DFT (LDA) gives w-BN (remark: doubtful: it includes the strain energy of another functional's geometry) an energy relative to the P63/mmc structure of -48.00 meV/atom. TPSS predicts that B3 HfN (remark: doubtful: it includes the strain energy of another functional's geometry) has an energy relative to the P63/mmc structure of 298.3 meV/atom.